Simulation summary

the rubidium potassium cadmium bromide RbKCdBr4 [P21/m] was studied in r2SCAN+rVV10, where its b-axis hole effective mass equals 0.42 mₑ, its effective mass of holes at 12° to the bc-plane normal equals 16 mₑ and its hole band mass in a direction inclined at 12° to [001] equals 28 mₑ.
C4H8ClN5 [P-1] was studied in r2SCAN+rVV10, where its effective mass of holes at 20° to the ac-plane normal equals 8.1 mₑ, its hole mass 12° off the a-axis equals 20 mₑ and its hole effective mass at 4° from the c* axis equals 44 mₑ.